{"formula": "dysprosium tantalum germanide Dy₂Ta₃Ge₄", "sg": "Pnma, No. 62", "xc": "r2SCAN", "remark": "4f moments left out", "net magnetic moment [μB/atom]": 0.00}
{"formula": "MgCu₂P₂S₆", "sg": "R3, No. 146", "xc": "HSE06+D3", "computed least direct gap [eV]": 3.76, "density [g/cm³]": 3.29, "energy above competing phases [meV/atom]": 11}
{"formula": "cubic antiperovskite SnSr₃O", "xc": "r²SCAN+rVV10", "density [g/cm³]": 4.92, "energy above competing phases [meV/atom]": -65, "cohesive energy [eV/atom]": 4.17, "states at Fermi level [per eV per atom]": 0.00, "lab value": "density = 4.78 g/cm³ (perovskite type)"}
{"formula": "YPdPb intermetallic", "sg": "F4̄3m, No. 216", "xc": "r2SCAN", "density [g/cm³]": 8.92, "energy above competing phases [meV/atom]": 23, "cohesive energy [eV/atom]": 4.47, "states at Fermi level [per eV per atom]": 1.01}
{"formula": "NaSbSe₂", "sg": "R3̄m, No. 166", "xc": "r2SCAN", "electronic permittivity by r2SCAN": 10.73}
{"formula": "Ba3Ru2IrO9", "sg": "R-3m", "case": "(10-14) surface", "xc": "r2SCAN", "work function [eV]": 4.26}
{"formula": "GaBa₄SbO₈", "sg": "Cmmm, No. 65", "xc": "HSE06", "computed band gap [eV]": 4.34}
{"formula": "Cu₅Au₆ intermetallic", "sg": "Immm, No. 71", "case": "(011) surface plane", "xc": "LDA", "work function [eV]": 5.15}
{"formula": "Na2Mg2O3", "sg": "P21/c", "xc": "r2SCAN", "formation energy [eV/atom]": -2.23}
{"formula": "copper manganese vanadium oxide CuMnVO₄", "sg": "Cmcm, No. 63", "xc": "r²SCAN+U", "density [g/cm³]": 4.76, "energy above competing phases [meV/atom]": 9}
{"formula": "PtCd₃Hg₈Te₈S₄", "sg": "Cm, No. 8", "xc": "r²SCAN+rVV10", "formation energy [eV/atom]": -0.23}
{"formula": "CuAu-I Ga₀.₅Al₀.₅As", "xc": "HSE06+D3", "net magnetic moment [μB/atom]": 0.00}
{"formula": "MnCo₂Ga₄ intermetallic", "sg": "R3̄m, No. 166", "case": "(112̄0) surface plane", "xc": "r2SCAN", "surface energy [J/m2]": 1.48}
{"formula": "vanadium tin arsenide V₆SnAs", "sg": "Pm3̄, No. 200", "xc": "r2SCAN", "net magnetic moment [μB/atom]": 0.00}
{"formula": "Ba₃Pd₂Cu intermetallic", "sg": "Pnma, No. 62", "xc": "r²SCAN+rVV10", "formation energy [eV/atom]": -0.38}
{"formula": "Cu4O3", "sg": "I41/amd", "case": "(112) surface", "xc": "r2SCAN", "surface energy [J/m2]": 1.06}